Computed values

crystal; space group; method; ΔHf [eV/atom]
SrAg2Se2; P-3m1; r2SCAN+rVV10; -1.02